First-principles data

r2SCAN+rVV10 run on free-standing wz-ZnO(0001) (bulk space group P6_3mc, thickness of 7 cation layers), 2×2 cell, with 2 × (OH⁻ added on the positive face and H⁺ added on the negative face), doped with 1 Ga for Zn and 1 N for O per 36 Å² cell, dopants in the outermost cation layer at the polarization's negative face (remark: this method missed its lab check) finished: segregation energy per Ga atom from the film center, negative if favored = -1.267 eV per Ga
r2SCAN+rVV10 run on a free-standing (101) film of 6 cation layers cut from tetragonal (P42/nmc) ZrO2, indexed on a 3.6 × 3.6 × 5.2 Å cell, bare, doped with 2 Ga for Zr and 1 O vacancy per 45 Å² cell, dopants in the outermost cation layer (remark: this method missed its lab check; the doped film is only metastable with the dopants in the middle) finished: segregation energy per Ga atom from the film center, negative if favored = -0.625 eV per Ga